Computed values

At the MACE-MPA-0 (machine-learned potential) level, neutral In_i in ordered In0.25Ga0.75As (P-4m2, #115) (32-atom cell, from the pure elements) shows a defect formation energy of 2.63 eV. According to PET-OMat-S+D3(BJ) (machine-learned potential), neutral V_Zn in CdHgZnSe3 (Imm2, #44) (30-atom cell, from the pure elements) has a defect formation energy of 2.85 eV. At the optB88-vdW level, neutral V_Si (8-fold site) in C49 TiSi2 (Cmcm, #63) (30-atom cell, Si-rich) (remark: doubtful: it includes the strain energy of another functional's geometry) shows a defect formation energy of 0.94 eV. According to PBE+D3(BJ), neutral V_Se (site 6 of 6) in ordered HfS0.5Se1.5 (P3m1, #156) (36-atom cell, from the pure elements) has a defect formation energy of 3.65 eV. At the PET-OMat-S (machine-learned potential) level, neutral Sc_i in Sc2ZnS4 (Fd-3m, #227) (28-atom cell, from the pure elements) shows a defect formation energy of -1.00 eV. According to MACE-MPA-0 (machine-learned potential), neutral V_Sb in MgCuSb (I-4m2, #119) (under -1.5% of biaxial strain in the (001) plane, 24-atom cell, from the pure elements) has a defect formation energy of 2.34 eV. According to r²SCAN, neutral S_Hg (site 1 of 2) in ordered Cd0.6Hg0.4S (R3m, #160) (30-atom cell, from the pure elements) has a defect formation energy of 2.31 eV. At the GGA-PBE level, neutral V_Hf in Li2HfWO6 (R3, #146) (40-atom cell, from the pure elements) shows a defect formation energy of 15.80 eV. According to GGA-PBEsol, neutral V_Ge (site 2 of 7) in Ge7C (P3m1, #156) (32-atom cell, Ge-rich) has a defect formation energy of 1.64 eV. According to GGA-PBE, a neutral Te vacancy (site 3 of 3) in a sheet of Ga2TeSe (36-atom cell, from the pure elements) has a defect formation energy of 2.12 eV. At the r²SCAN level, neutral C_Si (next to 4 Ge) in Si2CGe (P3m1, #156) (32-atom cell, from the pure elements) (remark: doubtful: it includes the strain energy of another functional's geometry) shows a defect formation energy of 0.61 eV. According to PET-MAD-S 1.6 (machine-learned potential), neutral Ru_Ga in Ru3Ga (P63/mmc, #194) (24-atom cell, Ga-rich) has a defect formation energy of -0.73 eV. At the GGA-PBE level, a neutral Nb vacancy in ferroelectric LiNbO3 (R3c) (40-atom cell, from the pure elements) (remark: doubtful: it includes the strain energy of another functional's geometry) shows a defect formation energy of 16.56 eV. At the PET-MAD-S 1.6 (machine-learned potential) level, neutral V_N (site 3 of 4) in Ti7NbN8 (C2/m, #12) (32-atom cell, from the pure elements) shows a defect formation energy of 2.29 eV. At the PET-OMat-S+D3(BJ) (machine-learned potential) level, neutral Ga_In (site 1 of 3) in In3Ga3PAs5 (P3m1, #156) (36-atom cell, from the pure elements) shows a defect formation energy of -0.37 eV. According to MACE-MPA-0 (machine-learned potential), neutral V_Ni (site 2 of 3) in Fe3CoNi8 (Cmmm, #65) (24-atom cell, from the pure elements) has a defect formation energy of 1.72 eV. According to rev-vdW-DF2, neutral Zn_Sn in Ti4ZnSnN2 (P-6m2, #187) (32-atom cell, from the pure elements) (remark: doubtful: it includes the strain energy of another functional's geometry) has a defect formation energy of -1.28 eV. At the GGA-PBE level, neutral H_i in ScCu3In2O6 (C2/m, #12) (36-atom cell, from the pure elements) (remark: doubtful: it includes the strain energy of another functional's geometry) shows a defect formation energy of 0.77 eV. At the GGA-PBE level, a neutral Ta vacancy (site 2 of 2) in LuYTa2O8 (P2) (24-atom cell, from the pure elements) shows a defect formation energy of 15.01 eV. At the GGA-PBE level, neutral V_Sn in cubic perovskite BaSnO3 (40-atom cell, from the pure elements) shows a defect formation energy of 9.62 eV. According to r²SCAN, neutral In_i in RbInS2 (I4/mcm, #140) (32-atom cell, from the pure elements) has a defect formation energy of 3.87 eV. According to MACE-MPA-0 (machine-learned potential), a neutral Hf vacancy in HfTiO4 (P21212) (24-atom cell, from the pure elements) has a defect formation energy of 16.09 eV. According to AM05, neutral V_Mo in TiMo2CrB4 (Amm2, #38) (24-atom cell, from the pure elements) (remark: doubtful: it includes the strain energy of another functional's geometry) has a defect formation energy of 4.06 eV. According to GGA-PBEsol, neutral V_O (site 2 of 2) in ordered Ga0.5Al1.5O3 (R3, #146) (40-atom cell, from the pure elements) has a defect formation energy of 6.68 eV.